Calculated properties

Li$_{5}$Mn$_{3}$Ti$_{2}$O$_{10}$ in No. 2 / r²SCAN+U / ΔE$_{f}$: -2.53 eV per atom
Y$_{4}$Cd$_{3}$In in No. 166 / r²SCAN / ΔE$_{f}$: -0.46 eV per atom
ε-TaN in No. 189 / r²SCAN / ΔE$_{f}$: -1.36 eV per atom [measured: TaN (hexagonal): formation enthalpy -251 kJ/mol (298 K)]
Sr$_{2}$RhNbO$_{6}$ in No. 148 / r²SCAN / ΔE$_{f}$: -2.68 eV per atom
Pt$_{2}$ZrIn in No. 225 / r²SCAN / ΔE$_{f}$: -0.91 eV per atom
tetragonal SrMoO$_{4}$ / r²SCAN / ΔE$_{f}$: -2.77 eV per atom [measured: formation enthalpy -370.3 kcal/mol (298 K)]
MnNiRhSn in F-43m / r²SCAN / ΔE$_{f}$: -0.37 eV per atom
PbGa2Br4 in Cmmm / r²SCAN+rVV10 / ΔE$_{f}$: -0.69 eV per atom